Calculated properties

| compound | symmetry | functional | remark | energy of mixing from Mn2Pd3Au6 and Mn2Pd3Ag6 in the C2/m structure [meV/atom] |
|---|---|---|---|---|
| Mn2Pd3Ag4Au2 | C2/m | HSE06 | doubtful: it includes the strain energy of another functional's geometry | -20.98 |